tetragonal Mg3BN3 (P4/mmm), +3% equibiaxial strain in (001) by DFT-HSE06 => theoretical smallest valence-to-conduction band gap at the same k-point 1.198 eV
monoclinic Ga5P3As2 (Cm), under 2 GPa pressure by DFT-PBEsol => static dielectric constant ε0 13.3
monoclinic Cu3Sc2AlO6 (C2/m) by DFT-r2SCAN => mean κ_lat (T = 300 K) 18.09 W/mK, average κL at 300 K (isotopically pure) 18.27 W/mK
tetragonal CaSc2Pd3 (P4/mmm) by r2SCAN+rVV10 => E_form -0.85 eV atom⁻¹
Ca2PbBr6 (C2/m), +2.4% biaxial strain in the (001) plane by r2SCAN+D3(BJ) => frequency of the lowest Γ-point optical mode (negative values denote imaginary frequencies) 13.17 cm-1
orthorhombic Hf2Ti2N4SO (Amm2) by HISS+SOC => directional harmonic mean hole mass ⟨1/mh*⟩⁻¹ 0.596 m_e, Γ-point frequency of the computational cell's topmost phonon branch 887.5 cm-1
tetragonal Li2CdSnS4 (I-42m) by DFT-HSE06 => E_form -0.95 eV atom⁻¹
Sn3Pb3S2Se4 (C2), -1% biaxial strain in the (010) plane by DFT-PBEsol => frequency of the lowest Γ-point optical mode (negative values denote imaginary frequencies) 34.24 cm-1
tetragonal Ba2AgAsO6 (I4/m) by DFT-PBEsol => C13 87.26 GPa, C33 120.7 GPa, C44 20.43 GPa, isotropic Poisson ratio (VRH) 0.351, polycrystalline longitudinal sound velocity 4.893 km s⁻¹, aggregate shear-wave velocity VS 2.343 km s⁻¹
tetragonal Ba3BeN2O (P4/mmm) by DFT-r2SCAN => ρ 5.333 g/cm^3, average nearest-neighbor distance 2.187 angstrom, unit-cell edge length a 4.054 angstrom, lattice parameter c 8.809 angstrom, mean first-shell distance ⟨R⟩ for the Ba site 2.838 angstrom
rhombohedral CsInS2 (R-3m) by WC (remark: doubtful: it includes the strain energy of another functional's geometry) => E_form -0.91 eV atom⁻¹
tetragonal Sc2RuIr (P4/mmm) by DFT-r2SCAN => DOS within ~0.4 eV of EF 0.474 states/eV per atom, polycrystalline shear modulus in the Voigt-Reuss-Hill approximation 78.05 GPa, E_Hill 202.6 GPa, Γ-point frequency of the computational cell's topmost phonon branch 292.9 cm-1, ΔE_mix vs. Pm-3m ScIr and Pm-3m ScRu -43.12 meV atom⁻¹, isotropic Poisson ratio (VRH) 0.298